Simulation summary

ZrSiO4 in I41/amd, interstitial Mo by DD-RSH-CAM (remark: a lower state may be missing; this method missed its lab check on levels) => zero phonon line (hole capture at charge +2) 4.05 eV, relaxation energy (hole capture at charge +2) 1.08 eV, mean phonon energy (hole capture at charge +2) 78 meV, lower bound on the Huang Rhys factor (hole capture at charge +2) 14.0, classical barrier to nonradiative capture (hole capture at charge +2) 2.03 eV, emission peak if radiative (hole capture at charge +2) 2.97 eV
bare Ta(110), ordered monolayer of the thiol C18H38S (R-SH → RS* + ½ H2, R = octadecyl), 4.35 molecules per nm², 1 per cell by optB88-vdW on rev-vdW-DF2 geometries (remark: this kind of calculation missed its lab check; such changes were mostly too negative; noisy by about 0.05 eV) => change in work function on coating -2.38 eV
h-BN, C–Be complex (CB–BeB), expt. lattice, Q = 0 by r²SCAN => Bader charge of N (one atom 3.1 Å from the defect's centre) -2.21 e, Bader charge of B (mean over 3 atoms 3.3 Å from the defect's centre) 2.22 e, Bader charge of B (one atom 3.4 Å from the defect's centre) 2.22 e, Bader charge of B (mean over 2 atoms 3.8 Å from the defect's centre) 2.22 e
amorphous InGaZnO4 with 6.9 OH/nm², band of the O-H stretch of OH bonded to two Zn (one mode per cell) at the reacting site after the step O-H* + O-SiH2(NEt2)* → (O)2SiH2* + HNEt2 (earlier: SiH2(NEt2)2 binds at O-H and loses NEt2 as HNEt2), cell area 1.2 nm² by r2SCAN+rVV10 (remark: one small patch, and a learned potential made the glass; the product may have lower forms) => mean length of the stretching bonds 0.964 Å, Cartesian force constant between the bond's two atoms (along the bond) 49.0 eV/Å²
PtF6 + CH3CH2OH → Pt(CH3CH2O)F5 + HF (gas-phase protonolysis) by PBE0-D3(BJ)//ωB97X-D3(BJ) (remark: the same calculation in ωB97M-V missed its lab check on activation energies; strong spin-orbit coupling is left out) => transition-state enthalpy at 298 K (relative to the separated reactants, triplet path, step 2 of 2) -32.0 kJ/mol
rutile TiO2 codoped with 1 Ga_Ti and 1 P_Ti per 16 f.u., lowest-energy configuration found, zero stress, space group P1 by r2SCAN+rVV10 (remark: not checked against measurements; the rutile cell can't hold a distortion that may lower it) => share of O in the valence band edge 0.97, share of Ti in the conduction band edge 0.95, share of O in the conduction band edge 0.05
the gas-phase protolysis MoBr4 + (CH3)2NNH2 → Mo(CH3N(CH3)NH)Br3 + HBr by PBE0-D3(BJ)//ωB97X-D3(BJ) (remark: the same calculation in ωB97M-V missed its lab check on activation energies; the saddle lies below the separated products) => activation enthalpy at 298 K (from separated reactants, triplet path) -18.7 kJ/mol
zinc-blende Si0.5Ge0.5, Si-site Au (AuSi), an ordered alloy, charge +1, spin 1, about C1 symmetry, nucleus: Si with 4 Ge at 2.38 to 2.41 Å, 3.96 Å from the atom with the most spin, mean of 2 alike by PBEsol on HSE06 geometries (remark: the ground state is unsure) => net spin on the atom (in its Voronoi cell) 0.037 electrons
4H-SiC in P63mc, As on Si's site next to Mg on Si's site, 4H polytype, charge +1, spin 1, on the hexagonal site of Si and the quasi-cubic site of Si, about Cs symmetry, nucleus: Si with 4 C at 1.86 to 1.90 Å, 1.86 Å from the atom with the most spin by DD-PBE0 on HSE06 geometries (remark: the isotropic part lacks core polarization) => isotropic ²⁹Si hyperfine coupling a 13.2 MHz, axial ²⁹Si hyperfine coupling b (A∥ = a + 2b) 0.10 MHz
the gas-phase oxidative addition Rh(EtCp) + HBr → RhH(EtCp)Br by PW6B95-D3(BJ)//ωB97X-D3(BJ) (remark: the same calculation in ωB97M-V missed its lab check on transition metals' reaction enthalpies) => reaction enthalpy at 298 K -217.7 kJ/mol
single adatom of Pt at a step of type A (square microfacet) on Ag(111) by r2SCAN+rVV10 (remark: this method missed its lab check on metal adatoms; the adatom is metastable, as it's lower once it enters or rearranges the surface) => adsorption energy at the step's foot, from the free atom (negative if bound) -5.178 eV
interstitial O near the interface of HfSiO4 on Si(001), 7.1 Å into the amorphous HfSiO4 from interface 2, the lower (001) face of Si against HfSiO4, bonded to 1 Hf + 1 O at charge 0, bonded to 1 Hf + 1 Si at charge -2 by HSE (remark: one site in one model; one charge is only metastable; this method missed its lab check) => transition level above valence band of Si (0/-2) -1.46 eV, transition level below conduction band of Si (0/-2) 2.58 eV, transition level above valence band of amorphous HfSiO4 (0/-2) 1.70 eV, transition level below conduction band of amorphous HfSiO4 (0/-2) 4.20 eV
SnF4(001), reaction SnBr4* → Sn vacancy + SnBr4(g) at a top Sn atom (originally bonded to 6 F), 1.65 nm² surface cell by r2SCAN+rVV10 (remark: not checked against measurements; a state may be metastable) => desorption energy of the etch product 1.85 eV
interstitial copper near the interface between amorphous SiO2 and the underlying amorphous InGaZnO4, 0.2 Å deep in the amorphous InGaZnO4 measured from interface #2, number of O bonds 4 for charge +3 e and 2 for charge +1 e by HSE (remark: one site in one model; not converged with the cell's size) => effective correlation energy U (charge +2) 2.46 eV
a-InGaO (In:Ga = 1:1), O atom (bonded to 1 In and 2 Ga at 1.79 to 2.16 Å), undefected host, quenched structure no. 8 by r2SCAN with semicore states (remark: such values missed their lab check; a learned potential made the glass) => quadrupole coupling C_Q of ¹⁷O 5.81 MHz
bare β-Si3N4 (0001) surface, C atom (in C2H5Ga; bonded to 3 H and C) of reacted GaEt3 (split into C2H5Ga (on N) and 2 × C2H5 (on Si)), surface concentration Γ = 0.67 nm⁻² by PBEsol ΔSCF on r2SCAN+rVV10 geometries (remark: its lab check passed, but had no case like this; the surface is metastable, as it has a lower form; other products may be lower) => core-level C 1s binding energy (from the vacuum level of the adsorbate-free surface, calibrated to one measured line) 291.19 eV